Cu$_2$HgSiSe$_4$ in I-42m, #121, temperature: 300
functional: Boltzmann equation in PET-MAD, on a structure that the potential relaxed and DFT didn't
coherence fraction κ$_C$/κ$_L$ at 300 K (MLIP, BTE): 7.89 %
proportion of heat-carrying phonon scattering due to 4-phonon interactions at 300 K (Peierls-Boltzmann equation, machine-learning force field): 21.8 %
phonon MFP at 50% of cumulative κ$_L$ at 300 K from the Boltzmann transport equation with an MLIP: 49.5 nm
BTE-calculated a-axis lattice thermal conductivity κ$_L$ at T = 300 K using a machine learning potential (MLP): 1.48 W/mK
κ$_L$ along b at 300 K (BTE, MLIP): 1.48 W/mK
κ$_L$ along c at 300 K (MLIP-BTE): 1.24 W/mK

Ti$_2$TaMoC$_4$ in P2/m, #10
functional: anisotropic Eliashberg theory in r²SCAN
T$_c$ (anisotropic Eliashberg, r2SCAN): 10.8 K

CaMg$_2$P$_2$ in P-3m1, #164
functional: DFT-HSE06
calculated bandgap: 2.09 eV

SnBiPSe in R3m, #160
functional: DFT-r2SCAN
net spin moment: 0.00 μB per atom